Computed values

Compound, Symmetry, Case, Theory, Remark, Result
silicon carbide, "P63mc, #186", "primary Si recoil, polytype 4H, site: one of the inequivalent positions, coordination: 4 C, cell: 192 atoms at 0 K, recoil direction: [0 1 -1 0.21], angle to bonded-neighbor direction: 68°, impact parameter: 1.7 Å to Si lying 2.6 Å ahead, recoil energy: 24.8 eV, one run", RPBE on r2SCAN geometries, not checked against measurements, trajectory's peak potential energy above that of the defect-free crystal 20.69 eV
magnesia, "Fm-3m, #225", "primary Mg recoil, struck atom bonded to 6 O, 35.7 eV transferred, single event, 184 atoms per cell, 0 K, initial momentum ~3° off [110] and 43° off the direction to a bonded atom, Mg lying 3.0 Å downrange at a lateral offset of 0.1 Å", HSE06 on r2SCAN geometries, not checked against measurements, trajectory's peak potential energy above that of the defect-free crystal 22.15 eV
Si3N4, -, "recoiling N atom, β-Si3N4 structure, off the threefold axes, bonded to 3 Si, 182-atom cell at 0 K, kicked along [-0.5 1 -0.5 -0.02], 62° from pointing at a bonded neighbour, on a line that passes 0.0 Å from the N atom 4.8 Å ahead, one trajectory after a recoil of 29.7 eV", PBEsol on r2SCAN geometries, not checked against measurements, trajectory's peak potential energy above that of the defect-free crystal 23.24 eV
silicon, "Fd-3m, #227", "primary Si recoil, struck atom bonded to 4 Si, 18.8 eV transferred, single event, 144 atoms per cell, 0 K, initial momentum along [-0.49 -1 -0.87], 56° off the direction to a bonded atom, Si lying 3.6 Å downrange at a lateral offset of 1.4 Å", RPBE on r2SCAN geometries, not checked against measurements, trajectory's peak potential energy above that of the defect-free crystal 13.21 eV
germanium, "Fd-3m, #227", "primary Ge recoil, struck atom bonded to 4 Ge, 20.6 eV transferred, single event, 144 atoms per cell, 0 K, initial momentum along [-1 0.19 0], 47° off the direction to a bonded atom, Ge lying 4.5 Å downrange at a lateral offset of 1.5 Å", r2SCAN molecular dynamics, -, potential energy increase ΔU with respect to the ideal lattice after 663.52 fs 11.04 eV
silicon dioxide, -, "primary Si recoil, α-quartz structure, bonded to 4 O, 180-atom cell at 0 K, kicked about 3° off the line of one of its bonds, away from that neighbour, 66° from pointing at a bonded neighbour, 68° from the c axis, on a line that passes 1.4 Å from the Si atom 4.7 Å ahead, one trajectory after a recoil of 39.1 eV", r2SCAN molecular dynamics, -, potential energy increase ΔU with respect to the ideal lattice after 3.43 fs 3.47 eV; potential energy increase ΔU with respect to the ideal lattice after 4.83 fs 4.96 eV; potential energy increase ΔU with respect to the ideal lattice after 7.72 fs 7.33 eV; potential energy increase ΔU with respect to the ideal lattice after 10.74 fs 10.31 eV; potential energy increase ΔU with respect to the ideal lattice after 16.43 fs 16.18 eV; potential energy increase ΔU with respect to the ideal lattice after 25.1 fs 23.68 eV
HfO2, -, "recoiling O atom, monoclinic baddeleyite structure, axes a < b < c, β = 99°, bonded to 4 Hf, 192-atom cell at 0 K, kicked about 3° off [-100], 43° from pointing at a bonded neighbour, on a line that passes 1.2 Å from the O atom 2.2 Å ahead, one trajectory after a recoil of 20.6 eV", HSE06 on r2SCAN geometries, "not checked against measurements; may be off, as a trajectory didn't conserve energy well", trajectory's peak potential energy above that of the defect-free crystal 14.88 eV
gallium(III) arsenide, "F-43m, #216", "primary As recoil, struck atom bonded to 4 Ga, 15.7 eV transferred, single event, 144 atoms per cell, 0 K, initial momentum along [0.17 -1 0.01], 48° off the direction to a bonded atom, Ga lying 4.4 Å downrange at a lateral offset of 1.6 Å", RPBE on r2SCAN geometries, not checked against measurements, trajectory's peak potential energy above that of the defect-free crystal 11.28 eV
Al2O3, -, "recoiling Al atom, corundum structure, bonded to 6 O, 190-atom cell at 0 K, kicked about 3° off [0001], 46° from pointing at a bonded neighbour, on a line that passes 0.1 Å from the Al atom 2.6 Å ahead, one trajectory after a recoil of 27.1 eV", RPBE on r2SCAN geometries, not checked against measurements, trajectory's peak potential energy above that of the defect-free crystal 17.02 eV
carbon, "Fd-3m, #227", "primary C recoil, struck atom bonded to 4 C, 42.8 eV transferred, single event, 184 atoms per cell, 0 K, initial momentum along [-1 -0.32 -0.49], 54° off the direction to a bonded atom, C lying 2.9 Å downrange at a lateral offset of 0.4 Å", r2SCAN, not checked against measurements, trajectory's peak potential energy above that of the defect-free crystal 35.43 eV
SiGe, "F-43m, #216", "primary Ge recoil, struck atom bonded to 4 Si, 17.2 eV transferred, single event, 144 atoms per cell, 0 K, initial momentum along [0.32 -0.48 1], 26° off the direction to a bonded atom, Si lying 2.2 Å downrange at a lateral offset of 1.1 Å", r2SCAN, not checked against measurements, trajectory's peak potential energy above that of the defect-free crystal 14.96 eV
disilicon dinitride oxide, -, "primary O recoil, sinoite structure, c < b < a, PKA bonded to 2 Si, 200-atom supercell, 0 K, recoil along [0.34 -0.12 -1], 70° from the direction to a bonded neighbor, impact parameter 0.9 Å with the N atom 3.4 Å ahead, single trajectory, PKA energy 10.9 eV", r2SCAN, not checked against measurements, trajectory's peak potential energy above that of the defect-free crystal 9.58 eV